Calculated properties

Mo4S4Se3Te (space group P3m1) by DFT-LDA (remark: doubtful: the gap is so narrow that the bands may be inverted) → harmonic mean of the directional hole effective masses 1.760 m_e
GeSi7 (space group #115), -1% biaxial strain parallel to (001) by GFN1-xTB (tight binding) (remark: doubtful: the gap is so narrow that the bands may be inverted) → harmonic mean of the directional hole effective masses 0.280 m_e